Simulation summary

r2SCAN gives an In atom (bonded to 5 O; to 6 O without the defect; 3.52 Å from the defect) at interstitial H (charge -1; as H on metal; nearest metals Ga at 1.8 Å, In at 1.9 Å, Ga at 2.7 Å, Zn at 3.0 Å and In at 3.1 Å) in amorphous-phase InGaZnO4 (remark: not checked against measurements; a learned potential made the glass; usually not the lowest form at this charge; without the cell's charged background, about 0.2 eV higher per unit of positive charge; with the core hole its sign may differ) an initial-state contribution to the In 1s binding energy shift from the average over In atoms in the defect-free film of -0.27 eV and an initial-state ΔBE(In 1s) vs. the same atom without the defect of 0.07 eV. r2SCAN predicts that an In atom (with a share of the trapped electrons; neighbours O at 2.12, 2.16 and 2.19 Å; nearest metal Zn at 2.78 Å; 2.99 Å from the defect) at interstitial H (charge -1; as a hydroxyl; nearest metals Zn at 2.5 Å, In at 2.6 Å, In at 2.8 Å, In at 2.9 Å and In at 2.9 Å) in amorphous indium zinc oxide with an atomic In:Zn ratio of 5:1 (remark: not checked against measurements; a learned potential made the glass; it may ionize in a larger cell; metals trap two of the electrons, and in HSE06 such forms are almost never as stable as charge +1; includes a lasting rearrangement of the glass; without the cell's charged background, about 0.2 eV higher per unit of positive charge; with the core hole its sign may differ) has an initial-state contribution to the In 1s binding energy shift from the average over In atoms in the defect-free film of 0.06 eV and an initial-state ΔBE(In 1s) vs. the same atom without the defect of 0.16 eV. r2SCAN predicts that an In atom (bonded to 6 O; 3.77 Å from the defect) at an O vacancy (charge +2; the missing O was bonded to 4 In; nearest metals In at 2.2 Å, In at 2.5 Å, In at 2.9 Å, In at 3.0 Å and In at 3.6 Å) in amorphous-phase In2O3 (remark: not checked against measurements; a learned potential made the glass; without the cell's charged background, about 0.2 eV higher per unit of positive charge; with the core hole its sign may differ) has an initial-state contribution to the In 1s binding energy shift from the average over In atoms in the defect-free film of -0.09 eV and an initial-state ΔBE(In 1s) vs. the same atom without the defect of 0.25 eV. r2SCAN predicts that an In atom (bonded to 7 O; to 6 O without the defect; 3.69 Å from the defect) at interstitial H (charge -1; as H on metal; nearest metals In at 1.9 Å, In at 1.9 Å, In at 3.0 Å, In at 3.1 Å and In at 3.4 Å) in amorphous indium zinc oxide with an atomic In:Zn ratio of 2:1 (remark: not checked against measurements; a learned potential made the glass; the structure isn't a minimum in HSE06; usually not the lowest form at this charge; without the cell's charged background, about 0.2 eV higher per unit of positive charge; with the core hole its sign may differ) has an initial-state contribution to the In 1s binding energy shift from the average over In atoms in the defect-free film of -0.20 eV and an initial-state ΔBE(In 1s) vs. the same atom without the defect of -0.17 eV. r2SCAN predicts that an In atom (with a share of the trapped electrons; neighbours O at 2.15, 2.21, 2.21 and 2.25 Å; nearest metal In at 3.01 Å; 1.31 Å from the defect) at an O vacancy (charge 0; the missing O was bonded to 3 In; nearest metals In at 1.3 Å, In at 1.9 Å, In at 2.6 Å, In at 3.6 Å and Zn at 3.8 Å) in amorphous In-Ga-Zn oxide (In:Ga:Zn = 3:1:2) (remark: not checked against measurements; a learned potential made the glass; with the core hole its sign may differ) has an initial-state contribution to the In 1s binding energy shift from the average over In atoms in the defect-free film of 0.29 eV and an initial-state ΔBE(In 1s) vs. the same atom without the defect of 0.95 eV. r2SCAN predicts that an In atom (bonded to 6 O; to 5 O without the defect; 3.87 Å from the defect) at an O vacancy (charge +2; the missing O was bonded to 2 In and 1 Ga; nearest metals Ga at 2.0 Å, In at 2.0 Å, In at 2.9 Å, In at 3.4 Å and Ga at 3.5 Å) in a-In–Ga–Zn–O with cation ratio In:Ga:Zn = 1:2:1 (remark: not checked against measurements; a learned potential made the glass; includes a lasting rearrangement of the glass; without the cell's charged background, about 0.2 eV higher per unit of positive charge; with the core hole its sign may differ) has an initial-state contribution to the In 1s binding energy shift from the average over In atoms in the defect-free film of 0.79 eV and an initial-state ΔBE(In 1s) vs. the same atom without the defect of 0.11 eV. r2SCAN gives an In atom (bonded to 5 O; 3.76 Å from the defect) at an O vacancy holding two H (charge 0; as two H on metals; the missing O was bonded to 1 In, 1 Ga and 2 Zn; nearest metals In at 1.9 Å, Ga at 2.0 Å, Zn at 2.1 Å, Zn at 2.2 Å and Zn at 3.6 Å) in a-In–Ga–Zn–O with cation ratio In:Ga:Zn = 2:1:1 (remark: not checked against measurements; a learned potential made the glass; with the core hole its sign may differ) an initial-state contribution to the In 1s binding energy shift from the average over In atoms in the defect-free film of 0.38 eV and an initial-state ΔBE(In 1s) vs. the same atom without the defect of 0.14 eV. r2SCAN gives an In atom (bonded to 6 O; 3.80 Å from the defect) at interstitial H (charge +1; as a hydroxyl; nearest metals Ga at 2.4 Å, In at 2.6 Å, Zn at 2.6 Å, Ga at 2.8 Å and In at 3.1 Å) in a-In–Ga–Zn–O with cation ratio In:Ga:Zn = 3:2:1 (remark: not checked against measurements; a learned potential made the glass; without the cell's charged background, about 0.2 eV higher per unit of positive charge; with the core hole its sign may differ) an initial-state contribution to the In 1s binding energy shift from the average over In atoms in the defect-free film of 0.17 eV and an initial-state ΔBE(In 1s) vs. the same atom without the defect of 0.08 eV. r2SCAN predicts that an In atom (with a share of the trapped electrons; neighbours O at 2.12, 2.33 and 2.40 Å; H at 2.43 Å; nearest metal In at 2.84 Å; 1.89 Å from the defect) at an O vacancy holding one H (charge -1; as H on metal; the missing O was bonded to 3 In and 1 Zn; nearest metals In at 1.9 Å, Zn at 2.3 Å, In at 2.3 Å, In at 2.5 Å and In at 3.7 Å) in a-In–Ga–Zn–O with cation ratio In:Ga:Zn = 5:1:3 (remark: not checked against measurements; a learned potential made the glass; it may ionize in a larger cell; metals trap two of the electrons, and in HSE06 such forms are almost never as stable as charge +1; without the cell's charged background, about 0.2 eV higher per unit of positive charge; with the core hole its sign may differ) has an initial-state contribution to the In 1s binding energy shift from the average over In atoms in the defect-free film of 0.43 eV and an initial-state ΔBE(In 1s) vs. the same atom without the defect of 0.51 eV. r2SCAN gives an In atom (bonded to 6 O; 3.75 Å from the defect) at an O vacancy holding two H (charge +2; as one H on metal and a hydroxyl; the missing O was bonded to 2 In, 1 Ga and 1 Zn; nearest metals In at 2.1 Å, Zn at 2.2 Å, In at 2.2 Å, Ga at 2.4 Å and Ga at 3.7 Å) in a-In–Ga–Zn–O with cation ratio In:Ga:Zn = 10:1:1 (remark: not checked against measurements; a learned potential made the glass; without the cell's charged background, about 0.2 eV higher per unit of positive charge; with the core hole its sign may differ) an initial-state contribution to the In 1s binding energy shift from the average over In atoms in the defect-free film of 0.23 eV and an initial-state ΔBE(In 1s) vs. the same atom without the defect of 0.13 eV. r2SCAN gives an In atom (bonded to 6 O; 2.60 Å from the defect) at interstitial H (charge +1; as a hydroxyl; nearest metals Zn at 2.5 Å, Zn at 2.6 Å, In at 2.6 Å, In at 2.6 Å and In at 2.8 Å) in amorphous In-Ga-Zn oxide (In:Ga:Zn = 5:1:6) (remark: not checked against measurements; a learned potential made the glass; without the cell's charged background, about 0.2 eV higher per unit of positive charge; with the core hole its sign may differ) an initial-state contribution to the In 1s binding energy shift from the average over In atoms in the defect-free film of -0.07 eV and an initial-state ΔBE(In 1s) vs. the same atom without the defect of 0.14 eV. r2SCAN predicts that an In atom (bonded to 5 O; 3.26 Å from the defect) at an O vacancy holding two H (charge +2; as one H on metal and a hydroxyl; the missing O was bonded to 4 In; nearest metals In at 2.1 Å, In at 2.3 Å, In at 2.6 Å, In at 2.6 Å and In at 3.3 Å) in a-In–Ga–Zn–O with cation ratio In:Ga:Zn = 4:2:3 (remark: not checked against measurements; a learned potential made the glass; without the cell's charged background, about 0.2 eV higher per unit of positive charge; with the core hole its sign may differ) has an initial-state contribution to the In 1s binding energy shift from the average over In atoms in the defect-free film of 0.10 eV and an initial-state ΔBE(In 1s) vs. the same atom without the defect of 0.19 eV. r2SCAN gives an In atom (with a share of the trapped electrons; neighbours O at 2.24, 2.30, 2.51 and 2.54 Å; nearest metal Ga at 3.23 Å; 3.88 Å from the defect) at interstitial H (charge -1; as a hydroxyl; nearest metals Ga at 2.4 Å, In at 2.6 Å, In at 2.7 Å, Ga at 2.8 Å and Ga at 2.9 Å) in amorphous indium gallium oxide with an atomic In:Ga ratio of 1:1 (remark: not checked against measurements; a learned potential made the glass; the structure isn't a minimum in HSE06; metals trap two of the electrons, and in HSE06 such forms are almost never as stable as charge +1; includes a lasting rearrangement of the glass; without the cell's charged background, about 0.2 eV higher per unit of positive charge; with the core hole its sign may differ) an initial-state contribution to the In 1s binding energy shift from the average over In atoms in the defect-free film of 0.49 eV and an initial-state ΔBE(In 1s) vs. the same atom without the defect of -0.14 eV. r2SCAN gives an In atom (bonded to 5 O; 3.86 Å from the defect) at an O vacancy (charge +2; the missing O was bonded to 2 In, 1 Ga and 1 Zn; nearest metals Ga at 1.7 Å, Zn at 2.1 Å, In at 2.4 Å, In at 2.5 Å and In at 3.5 Å) in a-In–Ga–Zn–O with cation ratio In:Ga:Zn = 2:3:1 (remark: not checked against measurements; a learned potential made the glass; includes a lasting rearrangement of the glass; without the cell's charged background, about 0.2 eV higher per unit of positive charge; with the core hole its sign may differ) an initial-state contribution to the In 1s binding energy shift from the average over In atoms in the defect-free film of 0.23 eV and an initial-state ΔBE(In 1s) vs. the same atom without the defect of 0.27 eV. r2SCAN gives an In atom (bonded to 5 O; to 4 O without the defect; 1.88 Å from the defect) at an O vacancy (charge +2; the missing O was bonded to 3 In; nearest metals In at 1.9 Å, In at 2.1 Å, In at 2.6 Å, Zn at 2.9 Å and Zn at 3.3 Å) in amorphous indium zinc oxide with an atomic In:Zn ratio of 1:1 (remark: not checked against measurements; a learned potential made the glass; without the cell's charged background, about 0.2 eV higher per unit of positive charge; with the core hole its sign may differ) an initial-state contribution to the In 1s binding energy shift from the average over In atoms in the defect-free film of 0.14 eV and an initial-state ΔBE(In 1s) vs. the same atom without the defect of -0.10 eV. r2SCAN predicts that an In atom (bonded to 6 O; 3.36 Å from the defect) at interstitial H (charge -1; as H on metal; nearest metals Zn at 1.8 Å, In at 1.8 Å, Ga at 2.5 Å, Ga at 3.1 Å and In at 3.2 Å) in a-In–Ga–Zn–O with cation ratio In:Ga:Zn = 2:2:1 (remark: not checked against measurements; a learned potential made the glass; usually not the lowest form at this charge; without the cell's charged background, about 0.2 eV higher per unit of positive charge; with the core hole its sign may differ) has an initial-state contribution to the In 1s binding energy shift from the average over In atoms in the defect-free film of -0.01 eV and an initial-state ΔBE(In 1s) vs. the same atom without the defect of 0.01 eV.